[DFT (PBEsol)] Cd2Au4Ca (space group #139), point defect Pt_Au, substituted fraction x = 1/16: average DOS within approximately ±0.4 eV of the Fermi level = 0.303 states/eV per atom
[DFT (PBEsol)] YLa5Sb6 (space group #12), neutral point defect V_Sb (site 1 of 2), 36 atoms per supercell: average DOS within approximately ±0.4 eV of the Fermi level = 0.310 states/eV per atom
[BEEF-vdW] InB3P2As2 (space group #38), point defect Se_As, substituted fraction x = 1/18: average DOS within approximately ±0.4 eV of the Fermi level = 0.121 states/eV per atom
[HSE06 hybrid DFT] In5Ni2Zr (space group #12): average DOS within approximately ±0.4 eV of the Fermi level = 0.269 states/eV per atom